compound	space group	functional	density of states within about 0.4 eV of the Fermi energy [states/eV per atom]
LaYSbBi	R3m	HISS	0.087